crystal & space group & system & functional & remark & result \\
\hline
B12AsP & R3m & - & DFT-PBEsol & - & enthalpy of formation -0.22 eV/atom \\
Na2GeMoN4 & I-4 & +1.6% uniaxial strain along [001], other dimensions held & M06 & - & computed E_gap 3.71 eV \\
AlB2-type NbB2 & P6/mmm & - & PBEsol+SOC & - & average volume per atom 9.1 Å^3/atom \\
BaSrAlTaO6 & F-43m & - & DFT-PBEsol & doubtful: two programs disagree under PBEsol & mean phonon thermal conductivity κph at a temperature of 300 K 6.473 W/(m·K); mean phonon thermal conductivity κph at 300 K, excluding phonon-isotope scattering 6.487 W/(m·K) \\
MgAg2In & Fm-3m & - & HISS & - & DOS within ~0.2 eV of EF 0.174 states/eV per atom; mean magnitude of the group velocity on the Fermi surface 16.66 10⁵ m/s \\
Ta9Sn2Pb & C2/m & -3.6% biaxial strain in the (100) plane, other dimensions held & DFT-PBEsol & - & DOS within ~0.4 eV of EF 0.634 states/eV per atom; E_strain 73.16 meV per atom; average of the two in-plane principal stresses (tension taken as positive) -19.39 GPa \\
ordered CaS0.25Se0.75 & Cmmm & -2.4% equibiaxial strain in (001) & DFT-PBEsol & - & static relative permittivity 11.6 \\
ordered MoS0.4Se1.2Te0.4 & P3m1 & - & r2SCAN+rVV10 & - & enthalpy of formation -0.47 eV/atom \\
ordered Mg0.5Zn0.5PbAs2 & I-4 & uniaxial [100] strain of +2.4% & DFT-r2SCAN & without LO-TO splitting & highest-frequency Γ mode without LO–TO splitting 296 cm^-1 \\
Ga6PAs5 & P-4m2 & keeping the Al6PAs5 lattice & DFT-r2SCAN & - & computed E_gap 1.10 eV \\
ordered AlP0.5As0.25Sb0.25 & Amm2 & -1.5% equibiaxial strain in (001) & HSE12 & - & computed minimum direct band gap 1.428 eV \\
ordered BeCd0.5Zn0.5Te2 & P3m1 & - & DFT-HSE06 & doubtful: it includes the strain energy of another functional's geometry & enthalpy of formation -0.47 eV/atom \\